Computed values

ordered AlAs0.5P0.5 in P-4m2, #115 was studied in RPBE, where its enthalpy of mixing ΔH_mix from the F-43m end members AlAs and AlP equals 8.196 meV atom⁻¹. ordered AlAs0.25P0.75 in P-43m, #215 was studied in GGA-PBEsol (remark: doubtful: it includes the strain energy of another functional's geometry), where its enthalpy of mixing ΔH_mix from the F-43m end members AlAs and AlP equals 4.929 meV atom⁻¹.